| Formula | Method | Remark | Thermochemical threshold at 0 K [eV] |
|---|---|---|---|
| gas-phase dissociative ionization e⁻ + aniline → Ph + NH2⁺ + 2 e⁻ | ωB97M-V//ωB97X-D3(BJ) | - | 15.59 |
| dissociative (e,2e) reaction of gas-phase ScCl2Br leading to neutral ScCl2 and the Br⁺ ion | r²SCAN-D4//ωB97X-D3(BJ) | not checked against measurements | 16.45 |